Calculated properties

CrNNb (space group P4/nmm) was studied in DFT (r2SCAN), where its density equals 7.78 g cm⁻³, its E_hull (compound itself excluded from the hull) equals 65 meV per atom, its atomization energy per atom equals 5.73 eV per atom and its N(EF) equals 0.41 per eV per atom.
Within DFT-PBE, Na2FeAlO4 (space group Pc) is found to have a density of 2.98 g cm⁻³, an E_hull (compound itself excluded from the hull) of 61 meV per atom and an atomization energy per atom of 4.86 eV per atom.
CaH4Li2 (space group Cm) was studied in DFT (r2SCAN), where its density equals 1.31 g cm⁻³.
Within DFT (r2SCAN), Ag2Br6Os (space group R-3) is found to have a density of 5.78 g cm⁻³, an E_hull (compound itself excluded from the hull) of -4 meV per atom and an atomization energy per atom of 2.77 eV per atom.
Mn2FeSi (space group F-43m) was studied in DFT-PBE, where its density equals 7.38 g cm⁻³, its E_hull (compound itself excluded from the hull) equals -29 meV per atom, its atomization energy per atom equals 4.67 eV per atom and its N(EF) equals 0.14 per eV per atom.
Within DFT (r2SCAN), As2Cs2Pt (space group Cmcm) is found to have a density of 5.89 g cm⁻³, an E_hull (compound itself excluded from the hull) of -25 meV per atom and an atomization energy per atom of 3.21 eV per atom.
Within DFT (r2SCAN), kutnohorite C2CaMnO6 is found to have a density of 3.19 g cm⁻³, an E_hull (compound itself excluded from the hull) of -1 meV per atom and an atomization energy per atom of 5.85 eV per atom. Measurements on it find a density of 3.12 g/cm³ (kutnohorite).
LiMg3Mn2Te6 (space group P1) was studied in DFT (r2SCAN), where its density equals 4.07 g cm⁻³, its E_hull (compound itself excluded from the hull) equals 64 meV per atom, its atomization energy per atom equals 3.05 eV per atom and its N(EF) equals 0.33 per eV per atom.
Y2MgRu3 (space group R-3m) was studied in DFT (r2SCAN), where its density equals 7.49 g cm⁻³, its E_hull (compound itself excluded from the hull) equals 57 meV per atom, its atomization energy per atom equals 5.03 eV per atom and its N(EF) equals 0.74 per eV per atom.
Br3Cl9Cs4Sb2 (space group R3m) was studied in HSEsol, where its density equals 3.81 g cm⁻³ and its E_hull (compound itself excluded from the hull) equals 15 meV per atom.
Within DFT (r2SCAN), BaBiPd (space group Pnma) is found to have a density of 8.68 g cm⁻³, an E_hull (compound itself excluded from the hull) of 49 meV per atom, an atomization energy per atom of 3.61 eV per atom and a N(EF) of 0.80 per eV per atom.
As2Cu4Sr (space group R-3m) was studied in DFT (r2SCAN), where its density equals 6.93 g cm⁻³, its E_hull (compound itself excluded from the hull) equals 20 meV per atom, its atomization energy per atom equals 3.71 eV per atom and its N(EF) equals 0.21 per eV per atom.